gas-phase protolysis Pt(MeCp)(CH3)3 + CH3SH → Pt(CH3S)(MeCp)(CH3)2 + CH4 / PBE0-D3(BJ)//ωB97X-D3(BJ) (remark: the same calculation in ωB97M-V missed its lab check on transition metals' reaction enthalpies) / enthalpy change from reactants to products at 298 K -77.3 kJ mol⁻¹
gas-phase ligand exchange via proton transfer InF₃ + (CH₃)₂NNH₂ → In(CH₃N(CH₃)NH)F₂ + HF / PBE0-D3(BJ)//ωB97X-D3(BJ) / enthalpy change from reactants to products at 298 K 3.9 kJ mol⁻¹
gas-phase abstraction Cu(Me-amd) + H → Cu(CH₃NC(CH₃)NCH₂) + H₂, Me-amd: N,N'-dimethylacetamidinate / r2SCAN-D4//ωB97X-D3(BJ) (remark: the same calculation in ωB97M-V missed its lab check on transition metals' reaction enthalpies) / enthalpy change from reactants to products at 298 K -139.5 kJ mol⁻¹
the gas-phase ligand exchange AlF3 + SiCl(CH3)3 → AlClF2 + SiF(CH3)3 / PW6B95-D3(BJ)//ωB97X-D3(BJ) (remark: not checked against measurements) / enthalpy change from reactants to products at 298 K -17.0 kJ mol⁻¹
the gas-phase protolysis NbH3Cp2 + N2H4 → NbH3(NH2NH)Cp + CpH / PBE0-D3(BJ)//ωB97X-D3(BJ) (remark: the same calculation in ωB97M-V missed its lab check on transition metals' reaction enthalpies) / enthalpy change from reactants to products at 298 K 116.4 kJ mol⁻¹
gas-phase protolysis Ru(dmpd)2 + N2H4 → Ru(NH2NH)(dmpd) + Hdmpd, Hdmpd: 2,4-dimethyl-1,3-pentadiene, dmpd: 2,4-dimethylpentadienyl / r2SCAN-D4//ωB97X-D3(BJ) (remark: the same calculation in ωB97M-V missed its lab check on transition metals' reaction enthalpies) / enthalpy change from reactants to products at 298 K 108.1 kJ mol⁻¹
the gas-phase protolysis IrCl3 + HN(CH3)2 → Ir(N(CH3)2)Cl2 + HCl / CCSD(T)//ωB97X-D3(BJ) (remark: the same calculation in ωB97M-V missed its lab check on transition metals' reaction enthalpies; strong spin-orbit coupling is left out) / enthalpy change from reactants to products at 298 K -95.0 kJ mol⁻¹
the gas-phase ligand exchange TaHBr4 + AlH3 → TaH2Br3 + AlH2Br / ωB97M-V//ωB97X-D3(BJ) (remark: not checked against measurements) / enthalpy change from reactants to products at 298 K -23.9 kJ mol⁻¹ / Gibbs free energy of the products relative to the reactants at 100 °C and 1 bar -31.7 kJ mol⁻¹ / Gibbs free energy of the products relative to the reactants at 200 °C and 1 bar -34.2 kJ mol⁻¹ / Gibbs free energy of the products relative to the reactants at 300 °C and 1 bar -36.6 kJ mol⁻¹ / Gibbs free energy of the products relative to the reactants at 400 °C and 1 bar -39.2 kJ mol⁻¹